{"formula": "ordered ZrS₁.₂₅Se₀.₇₅", "sg": "Pm", "xc": "r²SCAN+D3(BJ)-ATM+SOC", "formation enthalpy [eV per atom]": -1.8}
{"formula": "CaSiO2S", "sg": "P4mm", "xc": "GGA-PBEsol", "formation enthalpy [eV per atom]": -2.3}